Calculated properties

With MS0, we obtain for tetragonal Cu2ScInO2Te2 in P4mm a D(E) averaged from about 0.2 eV below to about 0.2 eV above EF of 0.228 states/eV per atom.
With r²SCAN, we obtain for MgAgPdAu in Pmmm a D(E) averaged from about 0.2 eV below to about 0.2 eV above EF of 0.215 states/eV per atom, an average Fermi velocity of 9.050 10⁵ m/s, a ħω_p (directional average) of 5.934 eV and a ρ0λ averaged over transport directions of 15.70 10⁻¹⁶ Ω m².
With HSE, we obtain for rocksalt HfC in Fm-3m a D(E) averaged from about 0.2 eV below to about 0.2 eV above EF of 0.096 states/eV per atom.
With r²SCAN, we obtain for tetragonal Hf2CB in P4/nmm a D(E) averaged from about 0.2 eV below to about 0.2 eV above EF of 0.319 states/eV per atom.
Calculations on orthorhombic TiTaHf2N2 in Amm2 with DFT-LDA yield a D(E) averaged from about 0.2 eV below to about 0.2 eV above EF of 0.422 states/eV per atom.
With r²SCAN, we obtain for AgCuAl2 in Pmmm a D(E) averaged from about 0.2 eV below to about 0.2 eV above EF of 0.311 states/eV per atom and an average Fermi velocity of 9.546 10⁵ m/s.
Calculations on NbCu2 in Immm (on the lattice of NbPd2) with SCAN yield a D(E) averaged from about 0.2 eV below to about 0.2 eV above EF of 0.642 states/eV per atom and an average Fermi velocity of 3.690 10⁵ m/s.
Calculations on tetragonal CuO in P4_2/mmc (+4.5% biaxial strain in the (100) plane) with HSE yield a D(E) averaged from about 0.2 eV below to about 0.2 eV above EF of 0.406 states/eV per atom, an average Fermi velocity of 3.333 10⁵ m/s, an energy relative to the unstrained structure of 30.99 meV/atom and a mean in-plane stress (negative in compression) of 8.501 GPa.
With r²SCAN, we obtain for orthorhombic AgNb5 in Cmmm (+3% uniaxial strain along [100]) a D(E) averaged from about 0.2 eV below to about 0.2 eV above EF of 0.902 states/eV per atom, an energy relative to the unstrained structure of 6.271 meV/atom and an axial stress under uniaxial loading (tensile positive) of 3.325 GPa.
With HSE12, we obtain for tetragonal Ni5MnP in P4/mmm a D(E) averaged from about 0.2 eV below to about 0.2 eV above EF of 0.242 states/eV per atom, a spin polarization around the Fermi energy of -10.82 % and a maximum atom-resolved spin moment of 4.195 μ_B.
With GGA-PBEsol, we obtain for CuAl2-type NiTa2 (-3% biaxial strain in the (001) plane) a D(E) averaged from about 0.2 eV below to about 0.2 eV above EF of 1.085 states/eV per atom, an energy relative to the unstrained structure of 40.31 meV/atom and a mean in-plane stress (negative in compression) of -14.14 GPa.
Calculations on tetragonal ScZrSi2Bi2 in P4mm with r2SCAN+SOC yield a D(E) averaged from about 0.2 eV below to about 0.2 eV above EF of 0.528 states/eV per atom.